DFT results

LaHfSbO6 (11-20) (P312, trigonal), 10.8-Å-thick slab
functional: TM
remark: doubtful: it includes the strain energy of another functional's geometry
γ_surf: 1.4 J m⁻²

ScNi3Ga2 (P63/mmc), (10-10) surface, 10.5 Å film
functional: DFT (r2SCAN)
average nearest-neighbour interatomic distance: 2.435 Å
extent of the slab's atomic coordinates along the surface normal: 9.290 Å
shortest interatomic contact: 2.335 Å